Simulation summary

[r²SCAN+U] Fe17O18 [P-1]: gap slope with pressure = -8.8 meV/GPa, calculated gap slope with log volume = 1.46 eV, log moment slope with log volume = 0.11, hydrostatic bulk modulus = 165 GPa